Calculated properties

| Formula | Symmetry | Case | Method | Electron affinity [eV] |
|---|---|---|---|---|
| thorium chloride (ThCl₄) | I4₁/a, #88 | (101) facet, 11.5 Å film | PBEsol | 4.28 |
| (100)-oriented GaIn₂PSb₂ surface | I4̄m2, #119 | 8.7 Å film | HISS | 3.78 |
| Li2HfBr6 | P-31m | sheet, 1 layer | TM | 3.87 |
| indium telluride (InTe) | R3̄m, #166 | 2D form, 3 layers | r2SCAN+D3(BJ) | 4.05 |
| (112̄0)-oriented Al₄As₄InSb surface | R3m, #160 | 6.2 Å film | SG4 | 4.81 |
| (110)-oriented Cd₂SSe₂Zn surface | Cmc2₁, #36 | 6.2 Å film | r2SCAN | 3.70 |
| PbO2 | C2/m | (110) surface, 8.8 Å film | HISS | 6.52 |
| mercury tin selenide (HgSnSe) | P3m1, #156 | (112̄0) facet, 4.1 Å film | LDA | 3.96 |
| potassium lead tin selenide (K₂PbSn₂Se₄) | C2/m, #12 | (010) facet, 4.2 Å film | r2SCAN | 3.53 |
| BrHSTl₂ | - | (100) surface slab, about 12 Å thick (on the ordered crystal's own axes), with Cs for the outermost Tl | r2SCAN | 1.92 |
| NaIO3 | Pnma | (100) surface, 6.4 Å film | SCAN+rVV10 | 3.13 |
| indium bismuth sulfide (InBiS₂) | C2/m, #12 | (010) facet, 3.7 Å film | LDA | 4.72 |